- Nb₂W₂Ge₃Si₅ (space group Pmm2, no. 25): WC density of states within about 0.4 eV of the Fermi level 0.277 states/eV per atom
- Ca₃Zn (space group Cmcm, no. 63), neutral B interstitial (Bᵢ), 24-site supercell: PBEsol density of states within about 0.4 eV of the Fermi level 1.018 states/eV per atom
- Y₈NSe₃S₃ (space group R3̄m, no. 166), neutral Y vacancy (VY) (5-fold site), 30-site supercell: PBEsol density of states within about 0.4 eV of the Fermi level 0.419 states/eV per atom
- Ta₃NbC (space group P1̄, no. 2), neutral Ta vacancy (VTa) (site 2 of 3), 30-site supercell: r²SCAN density of states within about 0.4 eV of the Fermi level 0.693 states/eV per atom
- Ca2Ni3GaSi4 (space group P-4m2), Sc substituting for Ca, 1 in 8: r²SCAN density of states within about 0.4 eV of the Fermi level 0.367 states/eV per atom
- Ti₂GaN (space group P6₃/mmc, no. 194), Pb-for-Ti substitution (PbTi), dopant: Pb, 25%: OFR2 density of states within about 0.4 eV of the Fermi level 0.470 states/eV per atom
- AuIn₃SnSb (space group Pmm2, no. 25), Zn-for-Sn substitution (ZnSn), 1 of 4 replaced: PBEsol density of states within about 0.4 eV of the Fermi level 0.442 states/eV per atom
- PdPt₃Ge₂ (space group Pmc2₁, no. 26): MS0 density of states within about 0.4 eV of the Fermi level 0.197 states/eV per atom
- Hf₅Sn₃ (space group P6₃/mcm, no. 193), Zr-for-Hf substitution (ZrHf) (8-fold site), 1 of 20 replaced: HSE06 density of states within about 0.4 eV of the Fermi level 0.431 states/eV per atom
- Sc₃Rh₂Ag (space group P4/mmm, no. 123): HSE06 density of states within about 0.4 eV of the Fermi level 0.443 states/eV per atom
- MgPt4PdSb (space group P4/mmm), neutral Pt vacancy, 28-atom cell: HSE06 density of states within about 0.4 eV of the Fermi level 0.310 states/eV per atom
- PtAu2Cu4 (space group I4/mmm), neutral Cu interstitial, 28-atom cell: OFR2 density of states within about 0.4 eV of the Fermi level 0.328 states/eV per atom
- Ta16CaPd15 (space group I4mm): HSE06 density of states within about 0.4 eV of the Fermi level 0.535 states/eV per atom
- LaCr₆S₈ (space group R3̄, no. 148), P-for-S substitution (PS) (3-fold site), 1 of 16 replaced: OFR2 density of states within about 0.4 eV of the Fermi level 0.418 states/eV per atom
- Ti₂CSn (space group C2/m, no. 12): BEEF-vdW density of states within about 0.4 eV of the Fermi level 0.668 states/eV per atom
- MoPt₄Ni₃ (space group C2/m, no. 12), Au-for-Ni substitution (AuNi) (next to 4 Mo and 8 Pt), 1 of 12 replaced: r2SCAN+rVV10 density of states within about 0.4 eV of the Fermi level 1.004 states/eV per atom, spin polarisation near the Fermi level -26.83 %, net spin moment of the cell 13.57 μB, largest spin moment on one atom 1.072 μB